First-principles data

[rVV10] Ti4Ta4Se3S (space group I4mm): volume per atom = 18.8 Å^3/atom
[HSE06] VTa (space group Cmmm), keeping the VMo lattice: computed band gap = 0.00 eV
[r2SCAN+rVV10] Rh5Pt (space group P4/mmm): volume per atom = 13.8 Å^3/atom
[OFR2] HfPtCu2 (space group P4/mmm) (remark: doubtful): mean Fermi velocity ⟨vF⟩ = 3.095 10⁵ m/s
[WC] AgCu2PSe4 (space group I-42m): ΔEf = -0.12 eV/atom
[HSE12] L12 NbRh3, -3% biaxial strain parallel to (110) (remark: without LO-TO splitting): highest Γ-point phonon frequency = 286 1/cm
[DD-RSH-CAM] Ca2TiO4 (space group Pbam): computed band gap = 5.90 eV
[r2SCAN] Ni2As (space group Fm-3m): lowest optical phonon frequency at Γ (imaginary shown as negative) = 198.5 1/cm
[PBEsol+SOC] AgErTe2 (space group R-3m) (remark: doubtful: the cells may be in different spin or electronic states, so their differences needn't come from the stated change): N(E) within ~0.2 eV of EF = 2.003 states/eV per atom, maximum absolute local orbital moment = 3.180 Bohr magnetons
[sX-LDA] ZrSe2 (space group P6_3/mmc) (remark: doubtful: the gap is so narrow that the bands may be crossed or inverted): computed band gap = 0.13 eV; vs observed: ZrSe2 (1T, P-3m1): band gap = 1.1 eV
[LDA] Ga3AlSb4 (space group Amm2): volume per atom = 28.0 Å^3/atom
[r2SCAN] Cd4MgSe5 (space group I-4m2): electron effective mass = 0.13 mₑ
[r2SCAN] RbZn2BO3Cl2 (space group R32): total (electronic + ionic) dielectric constant = 4.7
[r2SCAN] CsSc2F7 (space group Cmmm): volume per atom = 14.9 Å^3/atom
[MACE-MPA-0 (machine-learned potential)] LaSe2 (space group Immm), +1.5% biaxial strain parallel to (010): strain energy per atom = 2.716 meV per atom, direction-averaged in-plane stress σip (positive for tension) = 0.973 GPa
[r2SCAN+rVV10] ScTiCo4 (space group F-43m): N(E) within ~0.2 eV of EF = 1.032 states/eV per atom
[PET-MAD-S 1.6 (machine-learned potential)] Mg2Zn2S3Te (space group P3m1), external pressure of 4 GPa (remark: without LO-TO splitting): highest Γ-point phonon frequency = 433 1/cm
[HSE06] WV2SiC4 (space group P3m1): ΔEf = 0.14 eV/atom
[HSE06] GeSi7 (space group R3m), on the lattice of SnSi7: computed band gap = 1.19 eV
[r2SCAN+D3(BJ)] PdO2 (space group P-3m1): density = 6.823 g/cm³, average nearest-neighbour interatomic distance = 2.012 Å, cell parameter a = 3.056 Å, c-axis length = 4.164 Å, avg. NN distance at the Pd site (6 neighbors) = 2.012 Å; vs observed: PdO2 (rutile, P42/mnm): density = 7.44 g/cm³ (powder, pycnometric)
[PBEsol] FeRu3Ga12 (space group Amm2), +2.4% biaxial strain parallel to (001): strain energy per atom = 13.51 meV per atom, direction-averaged in-plane stress σip (positive for tension) = 5.154 GPa
[rVV10] Nb2SeS3 (space group P-3m1): computed band gap = 0.00 eV
[HSE06] TiNiCoAl (space group F-43m), external pressure of 8 GPa: lowest optical phonon frequency at Γ (imaginary shown as negative) = 161.1 1/cm
[HSE06] K3Na3H4F2 (space group Cm): computed band gap = 4.37 eV
[PBEsol] C54 TiGe2 (space group Fddd): electron-phonon interaction constant lambda = 0.267, 300 K electron mean free path = 11.68 nm
[HSE06] β-TaNO (space group P21/c), +2% biaxial strain in the (001) plane, other dimensions held: computed band gap = 3.08 eV; vs observed: unstrained TaNO (P21/c): band gap = 2.4 eV
[PET-MAD-S 1.6 (machine-learned potential)] Bi2GeO5 (space group Cmc2_1), +1% biaxial strain parallel to (001): strain energy per atom = 1.503 meV per atom, direction-averaged in-plane stress σip (positive for tension) = 1.609 GPa
[r2SCAN+D3(BJ)] ZrPt2S6 (space group C2/m): directionally averaged hole effective mass (harmonic mean) = 1.448 mₑ
[PBEsol] ZrAuGa (space group F-43m) (remark: without LO-TO splitting): highest Γ-point phonon frequency = 197 1/cm
[r2SCAN+SOC] TiTaRuAl (space group Pmmm): N(E) within ~0.2 eV of EF = 0.716 states/eV per atom, mean Fermi velocity ⟨vF⟩ = 4.033 10⁵ m/s
[rev-vdW-DF2] InGeTe2 (space group R-3m), +3% biaxial strain parallel to (0001), zero out-of-plane strain (remark: without LO-TO splitting): highest Γ-point phonon frequency = 130 1/cm
[r2SCAN+rVV10] PbB2SO2F2 (space group Cm) (remark: doubtful: the cell and its end members may not have kept one structure): ΔE_mix vs. P31m PbB2O3F2 and P31m PbB2S3F2 = 42.79 meV per atom